Simulation summary

DFT (r2SCAN) run on NASICON-type BaTi₄(PO₄)₆ finished: rms displacement of Ba along c at 298 K = 0.062 Å, root mean square atomic displacement (Ba, ⊥ c, 298 K) = 0.161 Å, rms displacement of Ti along c at 298 K = 0.062 Å, root mean square atomic displacement (Ti, ⊥ c, 298 K) = 0.069 Å, rms displacement of P along c at 298 K = 0.067 Å, root mean square atomic displacement (P, ⊥ c, 298 K) = 0.068 Å
DFT (r2SCAN) run on Lu3BiO3 in C2/m finished: u_rms(O) along a at 298 K = 0.087 Å, root-mean-square displacement of oxygen atoms along b at 298 K = 0.080 Å, rms displacement of O along c at 298 K = 0.112 Å